Computed values

CuF2 [Cmce] by r2SCAN+D3(BJ) (remark: not the ground state) => density 5.027 g/cm^3, mean nearest-neighbour distance 1.899 angstrom, cell parameter a 5.150 angstrom, length of lattice vector c 4.680 angstrom, mean Cu-site bond distance (CN = 4) 1.899 angstrom; vs experiment: CuF2 (P21/c): density 4.85 g/cm³
BaYMn2O6 [P4/mmm] by DFT (PBEsol) => density 6.400 g/cm^3, mean nearest-neighbour distance 2.051 angstrom, cell parameter a 3.830 angstrom, length of lattice vector c 7.642 angstrom, mean Y-site bond distance (CN = 12) 2.606 angstrom
Ta2Nb2Ni5 [Immm] by DFT (r2SCAN) => density 11.29 g/cm^3, mean nearest-neighbour distance 2.574 angstrom, cell parameter a 3.611 angstrom, unit-cell parameter b 8.242 angstrom, length of lattice vector c 8.314 angstrom, mean Ni-site bond distance (CN = 12) 2.651 angstrom
Fe8Hg [I4/mmm] by DFT (r2SCAN) => density 9.318 g/cm^3, mean nearest-neighbour distance 2.455 angstrom, cell parameter a 8.712 angstrom, length of lattice vector c 3.040 angstrom, mean Hg-site bond distance (CN = 8) 2.663 angstrom
C5H4N2O3Se2 [P-1] by HSE06+D3 => density 2.558 g/cm^3, mean nearest-neighbour distance 1.248 angstrom, cell parameter a 5.976 angstrom, unit-cell parameter b 7.545 angstrom, length of lattice vector c 9.450 angstrom, mean Se-site bond distance (CN = 2) 1.891 angstrom
C6H12Bi2O8 [P-1] by HSE06+D3 => density 3.124 g/cm^3, mean nearest-neighbour distance 1.195 angstrom, cell parameter a 5.016 angstrom, unit-cell parameter b 7.136 angstrom, length of lattice vector c 10.42 angstrom, avg. 1NN shell distance (Bi site) 1.790 angstrom
CsAl5S8 [C2/m] by DFT (r2SCAN) => density 3.208 g/cm^3, mean nearest-neighbour distance 2.428 angstrom, cell parameter a 17.89 angstrom, unit-cell parameter b 3.552 angstrom, length of lattice vector c 8.825 angstrom, angle between the a and c axes of the conventional cell 104.5 °
Mn2NiPd [P4/nmm] by DFT (PBEsol) (remark: not the ground state) => density 9.098 g/cm^3, mean nearest-neighbour distance 2.518 angstrom, cell parameter a 2.721 angstrom, length of lattice vector c 13.56 angstrom, mean Mn-site bond distance (CN = 12) 2.591 angstrom
Hg3Mn3Se2Te4 [P3m1] by DFT (PBEsol) => density 6.481 g/cm^3, mean nearest-neighbour distance 2.660 angstrom, cell parameter a 4.434 angstrom, length of lattice vector c 21.59 angstrom, mean Hg-site bond distance (CN = 4) 2.735 angstrom
ScNi4Zn [F-43m] by DFT (PBEsol) => density 7.748 g/cm^3, mean nearest-neighbour distance 2.482 angstrom, cell parameter a 6.663 angstrom, mean Zn-site bond distance (CN = 16) 2.792 angstrom
AlInCr2O8 [P-3m1] by DFT (PBEsol) => density 3.628 g/cm^3, mean nearest-neighbour distance 1.755 angstrom, cell parameter a 5.338 angstrom, length of lattice vector c 6.934 angstrom, mean Al-site bond distance (CN = 6) 1.880 angstrom
CoNi2Ga [P4/mmm] by DFT (PBEsol) => density 9.271 g/cm^3, mean nearest-neighbour distance 2.484 angstrom, cell parameter a 3.513 angstrom, length of lattice vector c 3.570 angstrom, mean Co-site bond distance (CN = 12) 2.498 angstrom
MnRu3Ga4 [P4/mmm] by DFT (PBEsol) => density 9.975 g/cm^3, mean nearest-neighbour distance 2.562 angstrom, cell parameter a 2.994 angstrom, length of lattice vector c 11.83 angstrom, mean Ru-site bond distance (CN = 8) 2.580 angstrom
PdSe5SF2 [P1] by r2SCAN+rVV10 => density 4.850 g/cm^3, mean nearest-neighbour distance 2.174 angstrom, cell parameter a 4.308 angstrom, unit-cell parameter b 6.981 angstrom, length of lattice vector c 7.561 angstrom, mean Pd-site bond distance (CN = 2) 1.971 angstrom
BaPtCdGa2 [I-4m2] by DFT (r2SCAN) => density 8.406 g/cm^3, mean nearest-neighbour distance 2.829 angstrom, cell parameter a 4.602 angstrom, length of lattice vector c 10.90 angstrom, mean Cd-site bond distance (CN = 4) 2.649 angstrom
PdGa2F5 [P4/mmm] by DFT (r2SCAN) => density 4.149 g/cm^3, mean nearest-neighbour distance 2.200 angstrom, cell parameter a 5.717 angstrom, length of lattice vector c 4.173 angstrom, mean Ga-site bond distance (CN = 10) 2.896 angstrom
Mn2In3 [P4/m] by DFT (r2SCAN) (remark: not the ground state) => density 7.433 g/cm^3, mean nearest-neighbour distance 2.996 angstrom, cell parameter a 6.910 angstrom, length of lattice vector c 4.251 angstrom, mean Mn-site bond distance (CN = 12) 3.054 angstrom
Fe2Ni2OsIr7 [Cmm2] by DFT (PBEsol) => density 18.72 g/cm^3, mean nearest-neighbour distance 2.545 angstrom, cell parameter a 5.315 angstrom, unit-cell parameter b 15.69 angstrom, length of lattice vector c 7.511 angstrom, mean Os-site bond distance (CN = 12) 2.659 angstrom
NbNiSi [Imma] by DFT (r2SCAN) => density 7.664 g/cm^3, mean nearest-neighbour distance 2.511 angstrom, cell parameter a 4.773 angstrom, unit-cell parameter b 4.891 angstrom, length of lattice vector c 6.672 angstrom, shortest distance between nickel and a neighbouring atom 2.386 angstrom
BrI [P6_3/mmc] by rev-vdW-DF2 => density 3.602 g/cm^3, mean nearest-neighbour distance 3.005 angstrom, cell parameter a 5.205 angstrom, shortest distance between iodine and a neighbouring atom 3.005 angstrom; vs experiment: BrI (Cmc21): density 4.4157 g/cm³ (273 K)
W2CrTe4Se2 [P3m1], antiferromagnetic order between adjacent (10-10) planes by r2SCAN+rVV10 => density 8.438 g/cm^3, mean nearest-neighbour distance 2.650 angstrom
ZrSe2 [R3m] by r2SCAN+D3(BJ) => density 5.418 g/cm^3, mean nearest-neighbour distance 2.708 angstrom, cell parameter a 3.690 angstrom, length of lattice vector c 19.43 angstrom, mean Zr-site bond distance (CN = 6) 2.709 angstrom; vs experiment: ZrSe2 (P-3m1): density 5.47 g/cm³
Au2N2C2SO [Pm] by rev-vdW-DF2 => density 5.753 g/cm^3, mean nearest-neighbour distance 1.457 angstrom, cell parameter a 3.429 angstrom, unit-cell parameter b 6.368 angstrom, length of lattice vector c 6.553 angstrom, angle between the a and c axes of the conventional cell 94.83 °
CI4 [C2/c] by r2SCAN+D3(BJ) => density 4.478 g/cm^3, mean nearest-neighbour distance 2.177 angstrom, cell parameter a 10.92 angstrom, unit-cell parameter b 6.951 angstrom, length of lattice vector c 10.78 angstrom, angle between the a and c axes of the conventional cell 109.6 °; vs experiment: CI4 (phase not stated): density 4.34 g/cm³
rock-salt NaF [Fm-3m], +0.8% biaxial strain in the (001) plane by DFT (PBEsol) => density 2.778 g/cm^3, mean nearest-neighbour distance 2.306 angstrom, min. F–1NN distance 2.306 angstrom, first-shell F bond distance (max.) 2.333 angstrom, lattice strain Δd/d0 of the (001) planes -0.329 %; vs experiment: unstrained NaF (cubic, Fm-3m): density 2.804 g/cm³ (single crystal, 300 K)
Zn2HfZrN4 [P2/m] by DFT (PBEsol) => density 8.581 g/cm^3, mean nearest-neighbour distance 2.208 angstrom, cell parameter a 5.283 angstrom, unit-cell parameter b 3.211 angstrom, length of lattice vector c 5.561 angstrom, angle between the a and c axes of the conventional cell 110.5 °
Ge6NbTe8 [R-3] by r2SCAN+rVV10 => density 5.490 g/cm^3, mean nearest-neighbour distance 2.708 angstrom, cell parameter a 9.699 angstrom, length of lattice vector c 17.26 angstrom, mean Nb-site bond distance (CN = 6) 2.845 angstrom
La4Ni8AgPdSb6 [I-42m] by DFT (r2SCAN) => density 8.357 g/cm^3, mean nearest-neighbour distance 2.672 angstrom, cell parameter a 6.222 angstrom, length of lattice vector c 20.23 angstrom, mean Pd-site bond distance (CN = 4) 2.515 angstrom
SrCaCo4Al4N8 [P1] by DFT (PBEsol) => density 4.992 g/cm^3, mean nearest-neighbour distance 1.919 angstrom, cell parameter a 5.800 angstrom, unit-cell parameter b 5.857 angstrom, length of lattice vector c 6.134 angstrom, mean Co-site bond distance (CN = 4) 2.015 angstrom
K5AuAs2 [R-3m] by hybrid DFT (HSE06) => density 3.480 g/cm^3, mean nearest-neighbour distance 3.088 angstrom, cell parameter a 5.725 angstrom, length of lattice vector c 27.35 angstrom, avg. 1NN shell distance (As site) 2.495 angstrom
Al3Se2S [Immm] by DFT (r2SCAN) => density 3.914 g/cm^3, mean nearest-neighbour distance 2.624 angstrom, cell parameter a 3.789 angstrom, unit-cell parameter b 5.357 angstrom, length of lattice vector c 11.33 angstrom, mean Al-site bond distance (CN = 6) 2.677 angstrom
L12 TiRh3, under biaxial strain of +1.2% in the (110) plane by DFT (r2SCAN) => density 10.41 g/cm^3, mean nearest-neighbour distance 2.685 angstrom, min. Ti–1NN distance 2.685 angstrom, first-shell Ti bond distance (max.) 2.737 angstrom, lattice strain Δd/d0 of the (110) planes -0.732 %; vs experiment: unstrained TiRh3 (Pm-3m): density 10.51 g/cm³